First-principles data

Q: What does DD-PBE0 give for the F_O defect in a-Ga-Zn-O (Ga/Zn = 1/5) (at an O site originally bonded to Ga at 1.82 Å, Zn at 1.94 Å, Zn at 2.07 Å, Zn at 2.11 Å) (remark: a learned potential made the glass; not checked against measurements; one site in one model)?
A: The Fermi level, counted upwards from the conduction band minimum, at which the ion takes two electrons and parts into a neutral O vacancy and a distant ion (charge +1) is -0.11 eV.

Task: estimate the HSE06 (relaxed in HSE06) result for the F_O defect in a-In-Zn-O (In/Zn = 1/3) (at an O site originally bonded to Zn at 1.95 Å, Zn at 2.00 Å, Zn at 2.03 Å, In at 2.05 Å) (remark: a learned potential made the glass; not checked against measurements; one site in one model; includes a lasting rearrangement of the glass).
Answer: Fermi level, counted upwards from the conduction band minimum, at which the ion takes two electrons and parts into a neutral O vacancy and a distant ion (charge +1) 0.55 eV

Q: What does HSE06 (relaxed in HSE06) give for the Cl_O defect in a-Ga-Zn-O (Ga/Zn = 5/1) (at an O site originally bonded to Ga at 1.90 Å, Ga at 1.92 Å, Zn at 2.01 Å, Zn at 2.12 Å) (remark: a learned potential made the glass; not checked against measurements; one site in one model)?
A: The Fermi level, counted upwards from the conduction band minimum, at which the ion takes two electrons and parts into a neutral O vacancy and a distant ion (charge +1) is -0.28 eV.

Task: estimate the DFT (r2SCAN) result for F occupying the oxygen site in amorphous 2:1:1 In-Ga-Zn oxide (at an O site originally bonded to Ga at 1.83 Å, Ga at 1.84 Å, Zn at 2.03 Å) (remark: a learned potential made the glass; not checked against measurements; one site in one model).
Answer: Fermi level, counted upwards from the conduction band minimum, at which the ion takes two electrons and parts into a neutral O vacancy and a distant ion (charge +1) 0.67 eV

Q: What does DFT (r2SCAN) give for the F_O defect in a-In-Zn-O (In/Zn = 1/1) (at an O site originally bonded to Zn at 1.93 Å, In at 2.11 Å, In at 2.13 Å, In at 2.62 Å) (remark: a learned potential made the glass; not checked against measurements; one site in one model)?
A: The Fermi level, counted upwards from the conduction band minimum, at which the ion takes two electrons and parts into a neutral O vacancy and a distant ion (charge +1) is 0.79 eV.

Q: What does HISS give for Cl occupying the oxygen site in amorphous 4:2:3 In-Ga-Zn oxide (at an O site originally bonded to In at 2.05 Å, In at 2.10 Å, In at 2.11 Å) (remark: a learned potential made the glass; not checked against measurements; one site in one model; includes a lasting rearrangement of the glass)?
A: The Fermi level, counted upwards from the conduction band minimum, at which the ion takes two electrons and parts into a neutral O vacancy and a distant ion (charge +1) is 0.29 eV.

Task: estimate the HSE06 (relaxed in HSE06) result for the F_O defect in a-In-Zn-O (In/Zn = 1/5) (at an O site originally bonded to Zn at 2.00 Å, Zn at 2.11 Å, In at 2.15 Å, In at 2.21 Å) (remark: a learned potential made the glass; not checked against measurements; one site in one model).
Answer: Fermi level, counted upwards from the conduction band minimum, at which the ion takes two electrons and parts into a neutral O vacancy and a distant ion (charge +1) 0.66 eV

Task: estimate the hybrid DFT (HSE06) result for the F_O defect in amorphous Ga2O3 (at an O site originally bonded to Ga at 1.86 Å, Ga at 1.89 Å, Ga at 1.96 Å) (remark: a learned potential made the glass; not checked against measurements; one site in one model).
Answer: Fermi level, counted upwards from the conduction band minimum, at which the ion takes two electrons and parts into a neutral O vacancy and a distant ion (charge +1) 0.06 eV

Task: estimate the HISS result for F on O's site in amorphous In-Ga-Zn oxide (In:Ga:Zn = 5:1:6) (at an O site originally bonded to Zn at 1.91 Å, Zn at 1.93 Å, Zn at 1.94 Å, Zn at 1.98 Å) (remark: a learned potential made the glass; not checked against measurements; one site in one model).
Answer: Fermi level, counted upwards from the conduction band minimum, at which the ion takes two electrons and parts into a neutral O vacancy and a distant ion (charge +1) 0.12 eV

Task: estimate the HISS result for F occupying the oxygen site in amorphous 1:2:1 In-Ga-Zn oxide (at an O site originally bonded to Ga at 1.84 Å, Zn at 1.92 Å, In at 2.10 Å) (remark: a learned potential made the glass; not checked against measurements; one site in one model; includes a lasting rearrangement of the glass).
Answer: Fermi level, counted upwards from the conduction band minimum, at which the ion takes two electrons and parts into a neutral O vacancy and a distant ion (charge +1) 0.53 eV

Q: What does DD-PBE0 give for Cl occupying the oxygen site in amorphous 2:3:1 In-Ga-Zn oxide (at an O site originally bonded to Ga at 1.83 Å, In at 2.01 Å, In at 2.33 Å) (remark: a learned potential made the glass; not checked against measurements; one site in one model)?
A: The Fermi level, counted upwards from the conduction band minimum, at which the ion takes two electrons and parts into a neutral O vacancy and a distant ion (charge +1) is -0.77 eV.